First-principles data

crystal	system	method	remark	result
Ni$_2$Si thermal ALD recipe (substrate: Ni-terminated δ-Ni$_2$Si(100), axis convention: b < a < c, pulse order: Ni(PF$_3$)$_4$, SiCl$_4$, H$_2$)	doses: 10 Pa for 2 s then 100 Pa for 10 s then 100 Pa for 10 s, with 5 s purges	a mean-field microkinetic model on rev-vdW-DF2 (worse than guessing on published processes)	this model missed its lab check; growth from the precursor alone may be false; unlimited, CVD-like growth from an endless supply of gas, off the film's composition; not yet steady	net Ni growth per cycle (200 °C) 0.28 atoms/nm²; net Si growth per cycle (200 °C) 0.27 atoms/nm²; net Ni growth per cycle (300 °C) 0.28 atoms/nm²; net Si growth per cycle (300 °C) 0.27 atoms/nm²
thermal ALD of NiSi2 on Si-terminated NiSi2(111) from Ni(CH2CHCH2)2, then SiH2I2	doses: 10 Pa for 2 s then 100 Pa for 10 s, with 5 s purges	a mean-field microkinetic model on r²SCAN+rVV10//rev-vdW-DF2 (worse than guessing on published processes)	this model missed its lab check; growth from the precursor alone may be false; the model has no sink for the precursor's carbon, so any that stays limits growth; saturation is unsure, as dense layers rebuild the surface; no growth of NiSi2, with solid C favoured; that may be false, as this functional puts deposition too far uphill	net Ni growth per cycle (100 °C) 0.00 atoms/nm²; net Si growth per cycle (100 °C) 0.00 atoms/nm²
thermal ALD of NiSi with Ni(iPr-dad)2 precursor followed by SiH$_3$N(CH$_3$)$_2$ co-reactant on NiSi(111) (Ni/Si termination)	doses: 10 Pa for 2 s then 100 Pa for 10 s, with 5 s purges, iPr-dad: 1,4-diisopropyl-1,4-diazabutadiene	a mean-field microkinetic model on optB88-vdW//rev-vdW-DF2 (worse than guessing on published processes)	this model missed its lab check; growth from the precursor alone may be false; the model has no sink for the precursor's carbon, so any that stays limits growth; no growth of NiSi, with solid SiC favoured; that may be false, as this functional puts deposition too far uphill	net Ni growth per cycle (300 °C) 0.00 atoms/nm²; net Si growth per cycle (300 °C) 0.00 atoms/nm²; net Ni growth per cycle (400 °C) 0.00 atoms/nm²; net Si growth per cycle (400 °C) 0.00 atoms/nm²